When gaseous BCl2(NiPr2) (name: dichloro(diisopropylamino)borane) is calculated with PBE0-D3(BJ)//ωB97X-D3(BJ) (remark: not checked against measurements; the ion is at best metastable; a dipole-bound anion wouldn't show in this basis), the EA (adiabatic) is -0.46 eV.
When gaseous AsCl(OiPr) (name: chloro(isopropoxo)arsenic) is calculated with ωB97M-V//ωB97X-D3(BJ) (remark: not checked against measurements), the EA (adiabatic) is 1.36 eV.
When gaseous RhCp(NH3) (name: ammine(cyclopentadienyl)rhodium) is calculated with CCSD(T)//ωB97X-D3(BJ) (remark: not checked against measurements; spin-contaminated; the ion is at best metastable; a dipole-bound anion wouldn't show in this basis), the EA_ad (rearranged anion structure) is -0.03 eV.
We ran B2GP-PLYP-D3(BJ)//ωB97X-D3(BJ) on gaseous AlMe2(PH3) (name: dimethyl(phosphine)aluminium) (remark: not checked against measurements) and found that its adiabatic electron affinity EA_ad (anion fragments into a weakly bound complex) is 0.51 eV and its VDE (anion optimizes to a loose complex of fragments) is 1.16 eV.
When gaseous Co(NMe2)2 (name: bis(dimethylamido)cobalt) is calculated with CCSD(T)//ωB97X-D3(BJ) (remark: not checked against measurements; spin-contaminated), the EA (adiabatic) is 1.17 eV.
When gaseous CoCp(NH3) (name: ammine(cyclopentadienyl)cobalt) is calculated with CCSD(T)//ωB97X-D3(BJ) (remark: not checked against measurements; a structure keeps a stray imaginary mode; the ion is at best metastable; a dipole-bound anion wouldn't show in this basis), the adiabatic electron affinity EA_ad (anion fragments into a weakly bound complex) is -0.60 eV.
We ran ωB97M-V//ωB97X-D3(BJ) on gaseous PtHMe(cod) (name: (1,5-cyclooctadiene)hydrido(methyl)platinum) (remark: not checked against measurements; the ion is at best metastable; a dipole-bound anion wouldn't show in this basis) and found that its EA (adiabatic) is -0.12 eV.
When gaseous FeH2 (name: iron dihydride) is calculated with CCSD(T)//ωB97X-D3(BJ), the EA (adiabatic) is 0.87 eV.